DFT results

[harmonic transition-state theory on RPBE//rev-vdW-DF2] H2O(a) → OH(a) + H(a) on the Mo(110) surface with a preadsorbed fluorine density of 10.7 atoms/nm², in-plane cell area 1.12 nm² (remark: the layer has a lower arrangement that the search missed; the barrier may be too high, as the path starts above the reactants' lowest state; any barrier to entering the layer is left out): log10(s_r) at 300 °C, with s_r the reactive sticking coefficient without blocking by the layer = -7.6
[harmonic transition-state theory on r2SCAN+rVV10//rev-vdW-DF2] reaction Ru(C6H6)(chd)* → Ru(cyclo[CCHCHCHCHCH])(chd)* + H* on Ru(0001) precovered with 1.3 chd per nm², 1.59 nm² cell, chd: 1,3-cyclohexadiene (remark: the same calculation in rev-vdW-DF2 missed its lab check on clean surfaces' barriers; the search may have missed a lower arrangement of the layer; any barrier to entering the layer is left out; may be too fast, as any rise to the separated fragments isn't counted): log10(s_r) at 300 °C, with s_r the reactive sticking coefficient without blocking by the layer = 0.0